{"compound": "clean Al(111) surface after addition of 7.3 H/nm²", "system": "recoil ejection of AlH from the surface, kick along the outward normal to the group AlH as a whole, which has 2 Al-Al and 3 Al-H bonds to the surface and whose Al lies 1.58 Å below the highest atom, 0.83 nm² cell at 0 K", "method": "r2SCAN molecular dynamics", "remark": "this method missed its lab check on differences between elements' cohesive energies; the fragment may still share charge with the slab where its flight was stopped", "threshold energy for recoil ejection of Al in the form of AlH4 [eV]": 3.96}